Calculated properties

[LC-ωPBE-D3(BJ)/SMD//B3LYP-D4] HF₂⁻ attack on the Si–H bond of SiH-H at an edge site of a 10-atom Si cage cluster terminated with H as on Si(100), in aqueous solution, with 3 extra explicit water molecules and 1 M etchant, via an associative route (remark: this method missed its lab check): ΔG‡ at 25 °C (maximum rise in G from the reactants or any prior minimum) = 86.7 kJ/mol, log₁₀(k_TST/s⁻¹) per bond (25 °C, [etchant] = 1 M) = -2.4
[LC-ωPBE-D3(BJ)/SMD//B3LYP-D4] the aqueous cleavage of the Si-F bond of Si(OH)3-F by acid hydrolysis with H3O⁺, 4 further explicit waters, etchant at 1 mol/L, associative path (remark: this method missed its lab check; probably too high, as the hydronium must stay beside the bond): ΔG‡ at 25 °C (maximum rise in G from the reactants or any prior minimum) = 89.1 kJ/mol, log₁₀(k_TST/s⁻¹) per bond (25 °C, [etchant] = 1 M) = -2.8
[PBE0-D3(BJ)/SMD//B3LYP-D4] the aqueous cleavage of the Ge-Ge bond of Ge(OH)3-GeH3 (a cluster model of germanium) by water (helped by NH3), 3 further explicit waters, etchant at 1 mol/L, associative path (remark: this method missed its lab check; ωB97M-V's barriers for Ge and SiGe are far above those from measured etch rates): ΔG‡ at 25 °C (maximum rise in G from the reactants or any prior minimum) = 102.8 kJ/mol, log₁₀(k_TST/s⁻¹) per bond (25 °C, [etchant] = 1 M) = -5.2
[PBE0-D3(BJ)/SMD//B3LYP-D4] SiCN etching by aqueous HF₂⁻ plus NH₄⁺ (cluster Si(CH₃)₂(NH₂)-NHSiH₃, Si-N bond broken), extra explicit H2O: 3, etchant: 1 mol/L, preassociated, mechanism: associative (remark: this method missed its lab check; probably overstates the barrier, as another protonated group would leave first; ωB97M-V's Si-N barriers are far below those from measured etch rates): ΔG‡ at 25 °C (maximum rise in G from the reactants or any prior minimum) = 32.9 kJ/mol, lg(k/s⁻¹) per bond from Eyring theory at 25 °C and c(preassociated etchant) = 1 mol/L = 7.0
[PBE0-D3(BJ)/SMD//B3LYP-D4] Sn–O bond cleavage in Sn(OH)F₂-OSn(OH)₃ (a cluster model of SnO₂) by H₂O₂ in aqueous solution with the reagent's O–O bond left intact, with 3 extra explicit water molecules and 1 M etchant, route where the new group first attaches to the metal (remark: this method missed its lab check; rough, as its top isn't a saddle; the metal has fewer neighbors than in many solids, so may react far more easily than its film; the metal may hold too few waters; ωB97M-V's barriers on metals are below measured ones; forms with a further bridge, which can be much lower, were left out): ΔG‡(25 °C, largest rise from reactants or any earlier minimum, incl. off-path) = 55.5 kJ/mol, log₁₀(k_TST/s⁻¹) per bond (25 °C, [etchant] = 1 M) = 3.1
[LC-ωPBE-D3(BJ)/SMD//B3LYP-D4] the aqueous cleavage of the Si-O bond of Si(OH)3-OSi(OH)3 (a cluster model of SiO2) by H3PO4, 4 further explicit waters, etchant at 1 mol/L, an alternative to the lowest path found, associative path (remark: this method missed its lab check): ΔG‡ at 25 °C (maximum rise in G from the reactants or any prior minimum) = 69.1 kJ/mol
[ωB97M-V/SMD//B3LYP-D4] the aqueous cleavage of the Sc-O bond of ScF2(H2O)-OSc(OH)2(H2O) (a cluster model of Sc2O3) by H3PO4, 3 further explicit waters, etchant at 1 mol/L, an alternative to the lowest path found, a path on which the metal first binds the new group (remark: this method missed its lab check; the metal has fewer neighbors than in many solids, so may react far more easily than its film; the metal may hold too few waters; ωB97M-V's barriers on metals are below measured ones; forms with a further bridge, which can be much lower, were left out): ΔG‡ at 25 °C (maximum rise in G from the reactants or any prior minimum) = 52.1 kJ/mol
[LC-ωPBE-D3(BJ)/SMD//B3LYP-D4] aqueous scission of the Si-Si bond in SiHF-Si by F⁻ together with NH₄⁺ on the edge of a 10-atom silicon cage terminated with H, a cluster model of Si (100), extra explicit H2O: 3, etchant: 1 mol/L, preassociated, mechanism: associative (remark: this method missed its lab check; B3LYP-D4 and ωB97M-V disagree, so the saddle may be misplaced): ΔG‡ at 25 °C (maximum rise in G from the reactants or any prior minimum) = 79.5 kJ/mol, lg(k/s⁻¹) per bond from Eyring theory at 25 °C and c(preassociated etchant) = 1 mol/L = -1.1
[LC-ωPBE-D3(BJ)/SMD//B3LYP-D4] HF-induced splitting of the Si–N bond in a water-solvated silicon nitride cluster (SiF₃-NHSiF₃), explicit solvation by 3 further H2O, 1 mol dm⁻³ etchant, associative mechanism as an alternative to the lowest route found (remark: this method missed its lab check; ωB97M-V's Si-N barriers are far below those from measured etch rates): ΔG‡ at 25 °C (maximum rise in G from the reactants or any prior minimum) = 32.2 kJ/mol
[r2SCAN-D4/SMD//B3LYP-D4] the aqueous cleavage of the Si-O bond of SiF-O at a corner of the prism Si6O9, on the edge between its two triangles, whose other corners bear H (a cluster model of SiO2) by water, 3 further explicit waters, in pure water, associative path (remark: this method missed its lab check): ΔG‡ at 25 °C (maximum rise in G from the reactants or any prior minimum) = 56.7 kJ/mol, log10 k (Eyring, per bond, k in s⁻¹, 25 °C, pure water) = 2.9
[LC-ωPBE-D3(BJ)/SMD//B3LYP-D4] cleavage of the Ge–Si bond by aqueous NH₂O⁻ in the GeH₃-SiH₃ cluster model of SiGe, 3 extra explicit H2O, [etchant] = 1 M, direct route, no adduct (remark: this method missed its lab check; ωB97M-V's barriers for Ge and SiGe are far above those from measured etch rates): ΔG‡ at 25 °C (maximum rise in G from the reactants or any prior minimum) = 129.7 kJ/mol, log₁₀(k_TST/s⁻¹) per bond (25 °C, [etchant] = 1 M) = -9.9
[LC-ωPBE-D3(BJ)/SMD//B3LYP-D4] wet-etch step cleaving the Si-H bond of SiH₂(GeH₃)-H (SiGe cluster model) with HF and H₃O⁺ in water, adduct-free direct pathway, 1 M etchant as a preformed complex, 3 added explicit waters (remark: this method missed its lab check): ΔG‡ at 25 °C (maximum rise in G from the reactants or any prior minimum) = 99.7 kJ/mol, lg(k/s⁻¹) per bond from Eyring theory at 25 °C and c(preassociated etchant) = 1 mol/L = -4.7